First-principles data

HISS predicts that an N dangling bond (backed by three Ga) near the interface of Si$_{3}$N$_{4}$ on the polar faces of GaN (0.8 Å into the GaN from interface 2, the N face, (000-1), of GaN against Si3N4, total charge 0, reaction: N-H + H′2 → N-H′ + HH′) (remark: one path at one site in one model; not checked against measurements) has an initial-state energy relative to the isolated neutral passivated site and gas-phase H$_{2}$ of 0.14 eV and a final-state energy minus the summed energies of the separate neutral passivated site and gas-phase H$_{2}$ molecule of 0.14 eV.

HISS gives a Si dangling bond (backed by two N and one O) near the interface of Si4O5N2 on Si(001) (4.1 Å into the amorphous Si4O5N2 from interface 1, total charge 0, reaction: Si-H + H′2 → Si-H′ + HH′) (remark: one path at one site in one model; not checked against measurements) an initial-state energy relative to the isolated neutral passivated site and gas-phase H$_{2}$ of 0.10 eV, a TS energy vs. isolated neutral passivated site + H$_{2}$(g) of 2.15 eV and a final-state energy minus the summed energies of the separate neutral passivated site and gas-phase H$_{2}$ molecule of -1.01 eV.

HSE gives an N dangling bond bonded to three Ga in the Al$_{2}$O$_{3}$/GaN(0001) interfacial region (1.1 Å into the GaN from interface 2, the N face, (000-1), of GaN against Al2O3, total charge 0, reaction: N-H + H′2 → N-H′ + HH′) (remark: one path at one site in one model; not checked against measurements) an initial-state energy relative to the isolated neutral passivated site and gas-phase H$_{2}$ of 1.42 eV, a TS energy vs. isolated neutral passivated site + H$_{2}$(g) of 3.31 eV and a final-state energy minus the summed energies of the separate neutral passivated site and gas-phase H$_{2}$ molecule of 1.42 eV.

HISS predicts that a Si dangling bond back-bonded to two O atoms and one Si atom near the SiO$_{2}$/Si$_{0.75}$Ge$_{0.25}$(110) interface (Si$_{0.75}$Ge$_{0.25}$ strained to Si) (1.4 Å into the amorphous SiO2 from interface 1, total charge 0, reaction: Si-H + H′2 → Si-H′ + HH′) (remark: one path at one site in one model; the same calculation in HSE06 missed its lab check) has an initial-state energy relative to the isolated neutral passivated site and gas-phase H$_{2}$ of 0.45 eV, a TS energy vs. isolated neutral passivated site + H$_{2}$(g) of 2.63 eV and a final-state energy minus the summed energies of the separate neutral passivated site and gas-phase H$_{2}$ molecule of 0.06 eV.

r²SCAN+rVV10 gives the nitrogen dangling bond with two Si back-bond neighbors near the interface between nitrided SiO$_{2}$ and Si(001) (1.9 Å into the amorphous SiO2 from interface 2, total charge 0, reaction: N-H + H′2 → N-H′ + HH′) (remark: one path at one site in one model; the same calculation in HSE06 missed its lab check) an initial-state energy relative to the isolated neutral passivated site and gas-phase H$_{2}$ of -0.11 eV, a TS energy vs. isolated neutral passivated site + H$_{2}$(g) of 3.43 eV and a final-state energy minus the summed energies of the separate neutral passivated site and gas-phase H$_{2}$ molecule of -0.11 eV.

r²SCAN predicts that an N dangling bond (backed by two Ga and one Al) near the interface of Si$_{3}$N$_{4}$ on the polar faces of Al$_{0.25}$Ga$_{0.75}$N (1.0 Å into the Al0.25Ga0.75N from interface 2, the N face, (000-1), of Al0.25Ga0.75N against Si3N4, total charge 0, reaction: N-H + H′2 → N-H′ + HH′) (remark: one path at one site in one model; an end point may not be fully relaxed; not checked against measurements) has an initial-state energy relative to the isolated neutral passivated site and gas-phase H$_{2}$ of 0.83 eV.

HISS gives a Si dangling bond (backed by three Si, a centre of the Pb family) near the interface of Si$_{2}$N$_{2}$O layer on Si(001) (0.8 Å into the Si from interface 1, total charge 0, reaction: Si-H + H′2 → Si-H′ + HH′) (remark: one path at one site in one model; the same calculation in HSE06 missed its lab check) an initial-state energy relative to the isolated neutral passivated site and gas-phase H$_{2}$ of 0.56 eV, a TS energy vs. isolated neutral passivated site + H$_{2}$(g) of 3.18 eV and a final-state energy minus the summed energies of the separate neutral passivated site and gas-phase H$_{2}$ molecule of 0.44 eV.

HSE predicts that a Ga dangling bond (backed by three N) near the interface of Al2O3 on Al0.25Ga0.75N(0001) (0.9 Å into the Al0.25Ga0.75N from interface 1, the Ga face, (0001), of Al0.25Ga0.75N against Al2O3, total charge 0, reaction: Ga-H + H′2 → Ga-H′ + HH′) (remark: one path at one site in one model; not checked against measurements) has an initial-state energy relative to the isolated neutral passivated site and gas-phase H$_{2}$ of 0.94 eV, a TS energy vs. isolated neutral passivated site + H$_{2}$(g) of 2.06 eV and a final-state energy minus the summed energies of the separate neutral passivated site and gas-phase H$_{2}$ molecule of 0.59 eV.